- bare W(110), MoCl5 adsorbed on a full inhibitor layer of bis(dimethylamino)dimethylsilane (bound by SiMe2(NMe2)2 → SiC4H12N* + C2H6N*; 1.3 per nm²), less one molecule per cell,, 1.48 nm² cell: r2SCAN+rVV10 d(Cl_ads–W_surf), shortest 2.53 Å, d(Mo_ads–W_surf), shortest 2.61 Å, z-position of the precursor Mo relative to the top heavy atom of the undisturbed layer -1.4 Å, net molecular charge in the adsorbed state (Bader partitioning) -2.07 e